[RPBE//rev-vdW-DF2] Hf(NH3)I4 adsorbed on Hf/N-terminated HfN(100) (remark: the same calculation in rev-vdW-DF2 missed its lab check): formation energy (against Hf(s), HI(g), NH3(g) and H2(g)) = -8.27 eV
[optB88-vdW//rev-vdW-DF2] adsorbed CH3NCH2CH(CH3)O on θ-CuAl2(101) with mixed Al/Cu termination (remark: the same calculation in rev-vdW-DF2 missed its lab check): formation energy (against CH4(g), NH3(g), H2O(g) and H2(g)) = 1.55 eV
[optB88-vdW//rev-vdW-DF2] SiIOC(CH3)(CHC(CH3)(O)) adsorbed on Sc/Si-terminated ScSi(010) (axes c < a < b) (remark: the same calculation in rev-vdW-DF2 missed its lab check; some starts fell apart, so it may be short-lived): formation energy (against CH4(g), H2O(g), SiH4(g), HI(g) and H2(g)) = 0.24 eV
[HISS] C at an interstitial site near the interface between (0001)-oriented 4H-SiC and its Al2O3 overlayer, 4.0 Å into the amorphous Al2O3 from interface 2, the C face, (000-1), of 4H-SiC against Al2O3, bonded to 1 Al + 2 O at charge +2, bonded to 5 Al at charge -4, Fermi level at the VBM of 4H-SiC, against graphite (remark: one site in one model; includes a wider rearrangement of the stack; not converged with the cell's size; its depth differs with its charge; not checked against measurements): formation energy (charge -1) = 6.48 eV
[HISS] aluminum vacancy near the Al2O3/Al0.25Ga0.75N(0001) interface, 4.1 Å into the Al0.25Ga0.75N from interface 2, the N face, (000-1), of Al0.25Ga0.75N against Al2O3, at a site bonded to 4 N, Fermi level at the VBM of Al0.25Ga0.75N, against fcc Al (remark: one site in one model; the defect moves or rebonds away from this site; a hybrid's energy for a metal is a doubtful reference; not checked against measurements): formation energy (charge +3) = 6.24 eV, formation energy (charge +2) = 7.65 eV
[RPBE//rev-vdW-DF2] SiH3 adsorbed on Ru(0001) precovered with 3.1 Me-amd per nm², 1.59 nm² cell, Me-amd: N,N'-dimethylacetamidinate (remark: the same calculation in rev-vdW-DF2 missed its lab check on clean surfaces): formation energy (against SiH4(g) and H2(g)) = -1.02 eV
[optB88-vdW//rev-vdW-DF2] Al(CH3)2 adsorbed on the Al/Ru-terminated RuAl(110) surface (remark: the same calculation in rev-vdW-DF2 missed its lab check; some starts fell apart, so it may be short-lived): formation energy (against Al(s), CH4(g) and H2(g)) = -0.54 eV
[HISS] C on Si's site near the interface of SiO2 on 4H-SiC(1-100), 5.8 Å into the amorphous SiO2 from interface 1, at a site bonded to 4 O, Fermi level at the VBM of 4H-SiC, against graphite and Si (remark: one site in one model; includes a wider rearrangement of the stack; not converged with the cell's size; not checked against measurements): formation energy (charge 0) = 8.00 eV
[r2SCAN+rVV10] interstitial H near the interface of amorphous HfO2 on monolayer WS2, 5.6 Å into the amorphous HfO2 from interface 2, bonded to 1 O at charge +1, bonded to 3 Hf at charge -1, Fermi level at the VBM of monolayer WS2, against H2 molecules (remark: one site in one model; the H stays a proton, with its electrons on the stack's own atoms; not checked against measurements): formation energy (charge 0) = 2.44 eV
[optB88-vdW//rev-vdW-DF2] I-precovered Mo(321) (5.4 I per nm²) with adsorbed NH2NH, 1.11 nm² cell (remark: the same calculation in rev-vdW-DF2 missed its lab check on clean surfaces; the layer rearranges into a higher form than its reference, and a lower one may exist): formation energy (against NH3(g) and H2(g)) = 0.54 eV, change in adsorption energy from the clean surface (positive if weaker) = 0.90 eV
[r2SCAN meta-GGA] interstitial hydrogen close to the interface between HfO2 and GaN(0001), 1.1 Å into the amorphous HfO2 from interface 1, the Ga face, (0001), of GaN against HfO2, bonded to 1 O at charge +1, bonded to 1 Ga + 1 Hf at charge -1, Fermi level at the VBM of GaN, against H2 molecules (remark: one site in one model; not checked against measurements): formation energy (charge +1) = -2.37 eV
[optB88-vdW//rev-vdW-DF2] CH3C on Ir(100) (remark: the same calculation in rev-vdW-DF2 missed its lab check): formation energy (against CH4(g) and H2(g)) = 0.69 eV
[HSE06 hybrid DFT] near-interfacial As vacancy in the Al2O3/InAs(001) heterostructure (In-terminated substrate), 5.1 Å into the InAs from interface 1, the upper cation-terminated (001) face of InAs against Al2O3, at a site bonded to 4 In, Fermi level at the VBM of InAs, against grey As (remark: one site in one model; not checked against measurements): formation energy (charge +1) = 2.24 eV, formation energy (charge 0) = 2.99 eV, formation energy (charge -1) = 3.54 eV, formation energy (charge -2) = 4.65 eV
[r2SCAN meta-GGA] H interstitial in amorphous In-Sn-Zn-O (In:Sn:Zn = 1:1:1), mean over sites, Fermi level at the conduction band minimum, against ½H2 (remark: a learned potential made the glass; not checked against measurements): formation energy (charge +1) = -1.17 eV, formation energy (charge -1, counting only the hydride at -1) = 1.58 eV
[HSE06 hybrid DFT] interstitial O in amorphous In-Ga-O with an In/Ga atomic ratio of 3/1, at a site where it rests at charge 0 as a peroxide ion, with O bonded to In at 2.18 Å, In at 2.20 Å, In at 2.37 Å, and O bonded to Ga at 2.14 Å, In at 2.19 Å, Fermi level at the conduction band minimum, against ½O2 (remark: a learned potential made the glass; not checked against measurements, and a related check on crystals missed; one site in one model): formation energy (charge -2) = 0.02 eV
[optB88-vdW//rev-vdW-DF2] CH adsorbed on Si-terminated tetragonal WSi2(112) precovered with 4.8 Cl per nm², 1.24 nm² cell (remark: the same calculation in rev-vdW-DF2 missed its lab check on clean surfaces): formation energy (against CH4(g) and H2(g)) = 0.77 eV
[HSE06 hybrid DFT] O_i near the a-Al2O3/a-SiO2 interface, 5.6 Å into the amorphous SiO2 from interface 1, bonded to 1 O + 1 Si at charge +1, bonded to 2 Si at charge -2, Fermi level at the VBM of amorphous Al2O3, against O2 molecules (remark: one site in one model; not converged with the cell's size; not checked against measurements): formation energy (charge +1) = 0.26 eV, formation energy (charge 0) = 0.44 eV, formation energy (charge -1) = 4.23 eV
[optB88-vdW//rev-vdW-DF2] Hf(N(CH3)2)3Cp adsorbed on Si-terminated HfSi(210) (axes b < c < a) (remark: the same calculation in rev-vdW-DF2 missed its lab check): formation energy (against Hf(N(CH3)2)3Cp(g)) = -1.76 eV, formation energy (against Hf(s), CH4(g), NH3(g) and H2(g)) = 7.00 eV
[HISS] interstitial H near the interface of Si3N4 on the polar faces of Al0.25Ga0.75N, 2.0 Å into the Al0.25Ga0.75N from interface 2, the N face, (000-1), of Al0.25Ga0.75N against Si3N4, bonded to 1 N at charge +1, bonded to 3 Al at charge -1, Fermi level at the VBM of Al0.25Ga0.75N, against H2 molecules (remark: one site in one model; not checked against measurements): formation energy (charge +1) = -2.27 eV, formation energy (charge 0) = 2.83 eV, formation energy (charge -1) = 4.97 eV
[DD-PBE0] interstitial O in amorphous In-Ga-Zn oxide (In:Ga:Zn = 10:1:1), at a site where it rests at charge 0 as a peroxide ion, with O bonded to In at 2.12 Å, Ga at 2.15 Å, and O bonded to In at 2.17 Å, In at 2.18 Å, Fermi level at the conduction band minimum, against ½O2 (remark: a learned potential made the glass; not checked against measurements, and a related check on crystals missed; one site in one model; includes a lasting rearrangement of the glass): formation energy (charge -2) = -1.15 eV
[DD-PBE0] interstitial O in amorphous Ga-Zn-O with an Ga/Zn atomic ratio of 1/1, at a site where it rests at charge 0 as a peroxide ion, with O bonded to Ga at 1.92 Å, Ga at 1.93 Å, and O bonded to Zn at 2.04 Å, Zn at 2.13 Å, Fermi level at the conduction band minimum, against ½O2 (remark: a learned potential made the glass; not checked against measurements, and a related check on crystals missed; one site in one model; may include the glass's own relaxation): formation energy (charge 0) = 1.16 eV
[optB88-vdW//rev-vdW-DF2] atomic C on Ni–Si-terminated NiSi(111) in the presence of 8.6 adsorbed CO per nm², 1.16 nm² cell (remark: the same calculation in rev-vdW-DF2 missed its lab check on clean surfaces; the surface itself rearranges): formation energy (against CH4(g) and H2(g)) = 2.03 eV, change in adsorption energy from the clean surface (positive if weaker) = 0.07 eV
[HISS] interstitial N2 in a-InGaZnO with In:Ga:Zn = 5:1:6, at a site beside a void where it rests at charge 0 as an N2 molecule, with N bonded to Zn at 2.49 Å, and N bonded to no metal, Fermi level at the conduction band minimum, against N2 gas (remark: a learned potential made the glass; not checked against measurements; without dispersion; one site in one model): formation energy (charge 0) = 0.84 eV
[rev-vdW-DF2] AlH(N(CH3)3) adsorbed on Al/Cu-terminated η2-CuAl(001) (axes b < c < a) (remark: this method missed its lab check): formation energy (against Al(s), CH4(g), NH3(g) and H2(g)) = 1.30 eV
[HSE06 hybrid DFT] Si vacancy near the interface in a HfO2/SiO2/Si0.75Ge0.25(001) stack, Si0.75Ge0.25 strained to Si, 3.1 Å into the Si0.75Ge0.25 from interface 4, the lower (001) face of Si0.75Ge0.25 against SiO2, at a site bonded to 2 Ge + 2 Si, Fermi level at the VBM of Si0.75Ge0.25, against Si (remark: one site in one model; not converged with the cell's size; not checked against measurements): formation energy (charge -1) = 3.98 eV, formation energy (charge -2) = 4.64 eV
[HSE06 hybrid DFT] Cl interstitial in amorphous In2O3, at a site where it rests at charge -1 as a chloride ion, with Cl bonded to In at 2.46 Å, In at 2.93 Å, Fermi level at the conduction band minimum, against ½Cl2 (remark: a learned potential made the glass; not checked against measurements; one site in one model; includes a lasting rearrangement of the glass): formation energy (charge -1) = -0.02 eV
[r2SCAN+rVV10//rev-vdW-DF2] ZrCp adsorbed on Al-terminated D023-ZrAl3(110) (remark: the same calculation in rev-vdW-DF2 missed its lab check): formation energy (against Zr(s), CH4(g) and H2(g)) = 3.96 eV
[RPBE//rev-vdW-DF2] Ni(CO) adsorbed on Ni-terminated δ-Ni2Si(100) (axes b < a < c) precovered with 5.7 CO per nm², 1.05 nm² cell (remark: the same calculation in rev-vdW-DF2 missed its lab check on clean surfaces): formation energy (against Ni(s), CH4(g), H2O(g) and H2(g)) = 1.41 eV, change in adsorption energy from the clean surface (positive if weaker) = 0.30 eV
[HSE06 hybrid DFT] near-interfacial O vacancy in the Al2O3/InP(001) heterostructure (In-terminated substrate), 0.1 Å into the amorphous Al2O3 from interface 1, the upper cation-terminated (001) face of InP against Al2O3, at a site bonded to 1 Al + 2 In, Fermi level at the VBM of InP, against O2 molecules (remark: one site in one model; includes a wider rearrangement of the stack; not converged with the cell's size; not checked against measurements): formation energy (charge +1) = 4.09 eV
[r2SCAN meta-GGA] F on O's site in amorphous Ga-Zn oxide (Ga:Zn = 5:1), at an O site originally bonded to Ga at 1.85 Å, Ga at 1.85 Å, Ga at 1.89 Å, Fermi level at the conduction band minimum, against ½F2 and ½O2 (remark: a learned potential made the glass; not checked against measurements; one site in one model; it settled at another place or with other bonds): formation energy (charge +1) = 0.27 eV
[HSE06 hybrid DFT] O atom in an interstitial position near the boundary between orthorhombic Hf0.5Zr0.5O2(100) and amorphous SiO2, 1.0 Å into the amorphous SiO2 from interface 2, bonded to 1 O at charge +2, bonded to 1 Hf + 1 Si at charge -2, Fermi level at the VBM of orthorhombic Hf0.5Zr0.5O2, against O2 molecules (remark: one site in one model; not checked against measurements): formation energy (charge 0) = 1.00 eV
[RPBE//rev-vdW-DF2] Al(C2H5)(acac) adsorbed on Al-terminated Ni2Al3(10-11), acac: acetylacetonate (remark: the same calculation in rev-vdW-DF2 missed its lab check): formation energy (against Al(s), CH4(g), H2O(g) and H2(g)) = 5.27 eV